Simulation summary

| Formula | Case | Method | d_Ti-H (new bond, product state) [Å] |
|---|---|---|---|
| TiN(111) + 1 ML O (next-layer N sites) + 1/3 ML H (on O) | reaction OH* + H2 → H* + H2O, cell footprint 0.93 nm² | r²SCAN+rVV10 | 2.01 |